Simulation summary

With r2SCAN meta-GGA, we obtain for an O atom (bonded to 4 In; 3.00 Å from the defect) at interstitial H (charge -1; as H on metal; nearest metals Ga at 1.6 Å, In at 2.7 Å, Zn at 2.8 Å, In at 3.1 Å and Ga at 3.5 Å) in amorphous In-Ga-Zn oxide (In:Ga:Zn = 2:2:1) (remark: such values missed their lab check; a learned potential made the glass; usually not the lowest form at this charge; includes a lasting rearrangement of the glass) a ¹⁷O QCC (C_Q) of -2.15 MHz and an asymmetry ηQ of the quadrupole coupling tensor of 0.62.